Zr8C3N2 (C2/m)
functional: DFT (r2SCAN)
mean Bader basin volume V_Bader of Zr: 16.6 Å³
mean Bader basin volume V_Bader of C: 14.9 Å³
mean Bader basin volume V_Bader of N: 13.0 Å³

vanadium ruthenium germanide V4Ru5Ge (P4/mmm)
functional: DFT (r2SCAN)
shear modulus G: 95.7 GPa
modulus of elasticity: 254 GPa
ν: 0.33
crystallographic density Dx: 9.65 g/cm3
K: 246 GPa
universal anisotropy: 0.04

Pd2PtBi6 (P-31m)
functional: r²SCAN+rVV10
mean Bader basin volume V_Bader of Pd: 20.6 Å³
mean Bader basin volume V_Bader of Pt: 26.1 Å³
mean Bader basin volume V_Bader of Bi: 28.7 Å³

Ti-Rh-Ir-Al compound TiRhIr2Al4 (R-3m)
functional: DFT (r2SCAN)
per-atom electron population of the occupied Al(3p) states: 2.1
Al 3p-band center vs. EF (occupied states): -4.60 eV

BaLuHO2 (P3221)
functional: DFT (r2SCAN)
mean Bader basin volume V_Bader of Ba: 24.5 Å³
mean Bader basin volume V_Bader of Lu: 12.5 Å³
mean Bader basin volume V_Bader of O: 15.5 Å³
mean Bader basin volume V_Bader of H: 10.8 Å³

C3H5N5O3Zn (Cc)
functional: hybrid DFT (HSE06)
calculated bandgap energy: 6.24 eV

LiNdSn (P63mc)
functional: DFT (r2SCAN)
DOS at the Fermi level (SOC included): 0.17 per eV per atom

C10H13N3O6 (P1)
functional: r²SCAN+rVV10
mean Bader basin volume V_Bader of C: 7.9 Å³
mean Bader basin volume V_Bader of H: 4.1 Å³
mean Bader basin volume V_Bader of O: 16.6 Å³
mean Bader basin volume V_Bader of N: 12.9 Å³

francium rhenium chloride Fr2ReCl6 (Fm-3m)
functional: r²SCAN+rVV10
calculated direct band gap: 2.00 eV
calculated band gap including spin-orbit coupling: 1.79 eV

HfTiCSe (R3m)
functional: DFT (r2SCAN)
ρλ figure of merit along the worst transport axis: 73.9 ×10⁻¹⁶ Ω m²

C11H16Cl3N3OV (P21)
functional: r²SCAN+rVV10
E_f: -0.35 eV per atom

Mg-Ag-Al compound Mg2Ag9Al4 (P-3m1)
functional: DFT (r2SCAN)
N_4d(EF) of Ag in states/(eV·Ag atom): 0.041
N_3p(EF) of Al in states/(eV·Al atom): 0.42

potassium strontium iodide K6SrI8 (Fm-3m)
functional: r²SCAN+rVV10
electric field gradient (EFG) Vzz at potassium nuclei: 0.27 ×10²¹ V/m²
EFG asymmetry (K): 0.63
magnitude of e²qQ/h at the K site: 0.399 MHz
highest K NQR frequency: 0.213 MHz
electric field gradient (EFG) Vzz at strontium nuclei: 0.00 ×10²¹ V/m²

Y-Rh-Cu-Zn compound Y4RhCu2Zn (R-3m)
functional: DFT (r2SCAN)
DOS at the Fermi level: 0.61 per eV per atom

Y-Cu-In compound Y2Cu3In (Fmmm)
functional: DFT (r2SCAN)
unscreened Drude plasma energy: 4.41 eV
minimum unscreened plasma energy over polarizations: 4.27 eV
energy of the lowest-lying plasmon: 12.40 eV
Q_LSP (−ε′/ε″) at 633 nm: 1.2
opaque-surface solar absorptance α_sol: 32 %
T_vis of a 10 nm film: 48 %

Ba-Pd-Zn compound BaPd2Zn2 (I4/mmm)
functional: DFT (r2SCAN)
λ_dip (reflectance): 430 nm
reflectivity at the dip: 41 %